When ordered Mg0.2Cd0.4Zn0.4Te (Imm2, no. 44) is calculated with DFT (PBEsol), the volume is 31.5 A^3/atom.